Formula & Symmetry & System & Method & Remark & Highest phonon wavenumber at q = 0 (without LO–TO splitting) [cm⁻¹] \\
\hline
BaIn2TeSe3 & C2 & -1% biaxial strain in the (100) plane & DFT (PBEsol) & without LO-TO splitting & 226 \\